Simulation summary

At the r2SCAN+rVV10 level, CdIn2Sb4Sn (I-42m) shows a formation energy of -0.13 eV/atom.

According to r2SCAN, Ba6Si (P-3m1) has a formation energy of -0.08 eV/atom.

At the r2SCAN level, GeInNi (P4/nmm) shows a formation energy of -0.16 eV/atom.

According to r2SCAN+U, CaFe2O3 (Pmmn) has a formation energy of -2.05 eV/atom.

Experimentally, AgBr (NaCl type, Fm-3m) has a formation enthalpy of -100 kJ/mol, or -0.518 eV/atom. According to r2SCAN, wurtzite AgBr has a formation energy of -0.43 eV/atom.

At the r2SCAN level, AlPt4Y (P4/mmm) (spin polarization neglected) shows a formation energy of -1.13 eV/atom.

According to r2SCAN, PRhS (Pca2_1) has a formation energy of -0.87 eV/atom.

According to r2SCAN, InMoO (P-3) has a formation energy of -1.01 eV/atom.

According to r2SCAN, BaSe4SnZn (P4mm) has a formation energy of -0.92 eV/atom.

According to r2SCAN+U, CuMnCrO4 (Imma) has a formation energy of -1.80 eV/atom.

According to r2SCAN, B3Ga7 (P2_1/m) has a formation energy of 0.08 eV/atom.

At the r2SCAN+rVV10 level, Al2S6TaZn (P2/m) shows a formation energy of -1.19 eV/atom.

According to r2SCAN+rVV10, Mg2(SO4)S (P21/c) has a formation energy of -1.99 eV/atom.

At the r2SCAN level, AgF3Ge (Pa-3) shows a formation energy of -1.89 eV/atom.

According to HSE06, Sc2GaTiO6 (R-3) has a formation energy of -3.14 eV/atom.

According to r2SCAN, Na2TcPb (R3m) has a formation energy of -0.13 eV/atom.

At the r2SCAN+U level, CoO5Sr2Y (P-1) shows a formation energy of -2.82 eV/atom.

According to r2SCAN, Ir5Bi (P-1) has a formation energy of 0.03 eV/atom.

According to r2SCAN+U+rVV10, F23LiOV6 (P1) has a formation energy of -2.96 eV/atom.

According to r2SCAN, Al2N4W (P4_122) has a formation energy of -0.94 eV/atom.

At the r2SCAN+U level, BeMn2TeF4 (P-4) shows a formation energy of -2.46 eV/atom.

At the r2SCAN level, Au2MoO6Pt (P2/c) shows a formation energy of -0.97 eV/atom.

At the r2SCAN level, Al2CoMn (Imma) shows a formation energy of -0.36 eV/atom.

According to r2SCAN+rVV10, LaS6SbTi (P2_1/m) (spin polarization neglected) has a formation energy of -1.23 eV/atom.